First-principles data

Crystal; Symmetry; System; Theory; Remark; Result
2H-tungsten diselenide; -; (0001)-plane biaxial strain: +2%; LDA; -; lowest optical phonon at the zone centre (negative if imaginary) 23.98 cm⁻¹
4H-germanium; P63/mmc, no. 194; -; LDA; -; lowest optical phonon at the zone centre (negative if imaginary) 47.97 cm⁻¹
alpha-magnesium; -; -; rVV10; -; lowest optical phonon at the zone centre (negative if imaginary) 125.7 cm⁻¹
rock salt zirconium nitride; -; (001)-plane biaxial strain: +3%; r2SCAN; -; lowest optical phonon at the zone centre (negative if imaginary) 408.8 cm⁻¹
titanium disulfide; P-3m1, no. 164; (0001)-plane biaxial strain: +1.5%; PBE+D3(BJ); -; lowest optical phonon at the zone centre (negative if imaginary) 150.6 cm⁻¹
AuAlSn2; P-3m1; -; WC; -; lowest optical phonon at the zone centre (negative if imaginary) 78.84 cm⁻¹
Sc2InAlN4; C2/m, no. 12; +2.4% [100] uniaxial strain; PET-OMat-S (machine-learned potential); -; lowest optical phonon at the zone centre (negative if imaginary) 127.6 cm⁻¹
Sb3S4; P63/m; -; SevenNet-l3i5 (machine-learned potential); -; lowest optical phonon at the zone centre (negative if imaginary) -40.78 cm⁻¹
HfNbC2; P4/mmm; -1.6% biaxial strain in the (100) plane; PET-MAD-S 1.6 (machine-learned potential); -; lowest optical phonon at the zone centre (negative if imaginary) 165.7 cm⁻¹
Sr2PdO3; Immm, no. 71; (100)-plane biaxial strain: +1.5%; PBE; -; lowest optical phonon at the zone centre (negative if imaginary) -118.6 cm⁻¹
TiV2Si6; C222, no. 21; -; PET-OMAD-S (machine-learned potential); -; lowest optical phonon at the zone centre (negative if imaginary) 138.5 cm⁻¹
LiAsSe2; C2/m, no. 12; C2/m before relaxation; PBE+D3; -; lowest optical phonon at the zone centre (negative if imaginary) 74.05 cm⁻¹
lead(II) oxide; -; nanosheet, in-plane εxx = εyy = +1%; r2SCAN; -; lowest optical phonon at the zone centre (negative if imaginary) 84.56 cm⁻¹
WNbO4; P-421m, no. 113; -; PET-OMat-S (machine-learned potential); doubtful: it relaxed to a cell whose proportions differ from the given one's by over 8%; lowest optical phonon at the zone centre (negative if imaginary) 112.0 cm⁻¹
zirconium diselenide; P-3m1, no. 164; -; r²SCAN+rVV10; -; lowest optical phonon at the zone centre (negative if imaginary) 115.5 cm⁻¹
TiSiO4; Cmmm; +1% biaxial strain in the (001) plane; PBE; doubtful; "lowest optical phonon at the zone centre (negative if imaginary) -72.07 cm⁻¹; mean electronic relative permittivity 5.781"
In4ScAlN6; P3m1; at 5 GPa; PBEsol; -; lowest optical phonon at the zone centre (negative if imaginary) 46.75 cm⁻¹
Y2InN3; P-3m1, no. 164; -; PBEsol; -; "lowest optical phonon at the zone centre (negative if imaginary) 96.31 cm⁻¹; mean electronic relative permittivity 9.141; long-wavelength refractive index (mean over directions) 3.023"
BiGaO3; R-3c, no. 167; fixed InGaO3 cell; SevenNet-0 (machine-learned potential); -; lowest optical phonon at the zone centre (negative if imaginary) -157.1 cm⁻¹
ordered Mg0.4Zn0.6O; Imm2, no. 44; -; SevenNet-0 (machine-learned potential); -; lowest optical phonon at the zone centre (negative if imaginary) 85.50 cm⁻¹
Ti12In2SnSi; P-6m2, no. 187; -; PBEsol; -; lowest optical phonon at the zone centre (negative if imaginary) 89.61 cm⁻¹
SnSeTe; R3m, no. 160; -; PBE+D3(BJ); -; lowest optical phonon at the zone centre (negative if imaginary) 66.82 cm⁻¹
Ti2CrPt; Fm-3m, no. 225; -; r2SCAN; -; lowest optical phonon at the zone centre (negative if imaginary) 205.9 cm⁻¹
NbPI; P-6m2, no. 187; -; vdW-DF-cx; -; lowest optical phonon at the zone centre (negative if imaginary) 21.44 cm⁻¹
ZrSnO4; Cmmm, no. 65; -; PBE; -; "lowest optical phonon at the zone centre (negative if imaginary) 128.5 cm⁻¹; mean electronic relative permittivity 4.738"
R8 silicon; -; -; r2SCAN; -; lowest optical phonon at the zone centre (negative if imaginary) 152.0 cm⁻¹
LaSc2BiO6; R32, no. 155; -; CHGNet 0.3.0 (machine-learned potential); -; lowest optical phonon at the zone centre (negative if imaginary) -165.3 cm⁻¹
cubic LiWO3; Pm-3m, no. 221; -; PBEsol; -; lowest optical phonon at the zone centre (negative if imaginary) -187.9 cm⁻¹
nickel disilicide; Fm-3m, no. 225; (001)-plane biaxial strain: +1.5%; MACE-MPA-0 (machine-learned potential); -; lowest optical phonon at the zone centre (negative if imaginary) 251.8 cm⁻¹
GaAlPSb; R3m, no. 160; +3% biaxial strain in (10-10), no Poisson relaxation; PET-OMat-S (machine-learned potential); -; lowest optical phonon at the zone centre (negative if imaginary) 74.31 cm⁻¹
BiRuO3; R3c, no. 161; -; PBE; -; lowest optical phonon at the zone centre (negative if imaginary) 73.48 cm⁻¹
InAl2P2Sb; P3m1, no. 156; fixed InAl2P2As cell; r²SCAN+D3(BJ)-ATM; -; lowest optical phonon at the zone centre (negative if imaginary) 39.80 cm⁻¹